Calculations on the (10-10) facet of wurtzite lithium bromide (space group P6₃mc, #186) (10.7 Å thick film) with DFT-PBEsol yield an ionization potential (IP) of 7.08 eV.